crystal & system & method & remark & result \\
\hline
intermediate that forms as the HF$_{2}$⁻ ion splits the Ge–Si bond of an aqueous Ge(SiH$_{3}$)(OH)$_{2}$-SiH$_{3}$ cluster used to model SiGe & 2 further explicit waters, etchant at 1 mol/L, associative path; at this point: adduct & ωB97M-V/SMD//B3LYP-D4 & - & Wiberg bond index of the Ge–Si bond to the leaving group 0.94; IAO charge on the central Ge atom 0.89 e; IAO charge q(Si) of the leaving atom 0.40 e; WBI of the newly formed Ge–F bond 0.35 \\
H$_{2}$S/m-HfO$_{2}$(001) (clean surface) & coverage 0.95 per nm², reacted: split into SH (on Hf) and H (on O), 1 S-H bond opened & r2SCAN+rVV10 & not checked against measurements; the surface is metastable, as it has a lower form; other products may be lower & reactive adsorption energy relative to the gas-phase molecule (negative = exothermic) -2.41 eV \\